Computed values

Within RPBE ΔSCF on r2SCAN+rVV10 geometries, a surface Pt atom (bonded to 9 Pt, and to Ga of the adsorbate; level with the adsorbate-free surface's top heavy atom; one of 3 alike) beside the adsorbed product of the step GaMe3 → GaMe2* + Me* on bare (111)-oriented platinum surface (coverage 0.94 per nm²) (remark: its lab check passed, but had no case like this; the program warned about the relaxation's electronic state; the product may have lower forms) is found to have a Pt 4f7/2 core-level binding energy relative to EF (calibrated against one experimental peak) of 70.86 eV and a Pt 4f7/2 chemical shift referenced to the substrate's own Pt 4f7/2 line of -0.20 eV.